First-principles data

Within PET-MAD (a learned potential), a Σ27(115) grain boundary in Cu with S in hole 1 and its roomy atom taken out is found to have a GB segregation energy E_seg per defect of -0.585 eV, a grain boundary energy per unit area of 0.794 J/m2 and an excess volume of 1.25 Å.

Within PET-MAD (a learned potential), O/Mo(1 ML)/W(110) (ε = -4.5%) is found to have an oxygen adsorption energy (θ = 1/4 ML) of -4.82 eV, an O adsorption energy (θ = 1/4 → 1/2 ML) of -4.58 eV, an O adsorption energy (θ = 1/2 → 1 ML) of -3.96 eV and a ν(O–surface) at 1/4 ML coverage of 513 cm^-1.

the reaction of F2(H3C)Si-OCF3 with one HF molecule was studied in OrbMol (a learned potential, on PBE0 structures), where its E_a equals 0.965 eV and its net energy change on reaction equals -0.444 eV.

B_Si at the a-Ti0.50(Si,Ge)0.50/Si0.5Ge0.5 contact (wide sample 6, layer 3, site 3, nearest neighbors: 4 Si) was studied in r2SCAN, where its dopant-induced volume change ΔV equals -16.7 Å^3, its residual energy E_res after removing the dopant equals 0.00069 eV and its absolute residual volume change after dopant removal equals 1.1 Å^3.